Calculated properties

[GGA-PBEsol] Al diffusion along the (21-31) twin boundary in hcp Ru (remark: the same calculation in r2SCAN missed its lab check): segregation energy from the Ru lattice interior, most stable bulk site as reference (negative = stable segregation) = -0.66 eV